First-principles data

Formula, Symmetry, Case, Method, Result, observed
orthorhombic CrOF, #31, -, r2SCAN+U+rVV10, net magnetization 0.00 Bohr magnetons per atom, -
tetragonal InThO, #129, -, r2SCAN meta-GGA, average volume per atom 22.0 Å^3/atom, -
(110) orthorhombic Ca2Ag7 surface, #63, -, RPBE, RPBE molecular adsorption energy of N2 -0.13 eV, -
orthorhombic CrNiB, #62, spin-paired calculation, r2SCAN meta-GGA, theoretical density 7.52 g/cm³; cohesive energy 4.98 eV/atom; D(EF) 0.732 per eV per atom, -
monoclinic Ca2(O2)F2, #12, -, r2SCAN+rVV10, interband spacing to the next-higher band at the electron band edge 2.16 eV; minimum energy spacing between the highest and second-highest valence bands near the band edge 0.07 eV; smallest principal effective mass of holes 3.98 m0; splitting between the spin-up and spin-down valence band maxima 0.00 eV; energy separation to the next band at the valence band maximum 0.13 eV, -
ilmenite-type lithium niobate, -, -, HSE06 hybrid DFT, computed energy gap 5.61 eV, LiNbO3 (R3c): band gap 4.0 eV (approximate)
trigonal Bi4GeSe7, #164, -, HSE06 hybrid DFT, computed smallest direct gap 0.86 eV; computed electronic band gap Eg with SOC included 0.23 eV, -
Sr2Ag6In, P-3m1, -, revTPSS, theoretical density 7.71 g/cm³; D(EF) 0.45 per eV per atom, -
(11-21) hexagonal SrRh6As4 surface, #187, -, r2SCAN meta-GGA, surface energy per unit area 1.27 J/m^2, -
tetragonal Pb16RhTi15O48, #107, -, r2SCAN meta-GGA, E_f -2.44 eV/atom, -
tetragonal ScMgMo, #129, -, r2SCAN meta-GGA, shear elastic modulus 47 GPa; Young's modulus 117 GPa, -
orthorhombic TbVO3, -, -, r2SCAN+U, Li intercalation capacity 101 mAh/g, -